When a 3-atom Pt cluster on Rh(111) (lowest heaped or upright form) is calculated with PBEsol, the minimum intra-cluster Pt-Pt bond length is 2.46 Å, the shortest adsorbate–Rh(surface) distance is 2.52 Å, the cluster net charge from Bader analysis is -0.33 e, the net Hirshfeld spin moment of the cluster is 0.0 Bohr magnetons and the adhesion energy of the cluster to the support, without cluster relaxation energy (positive = attractive) is 7.34 eV.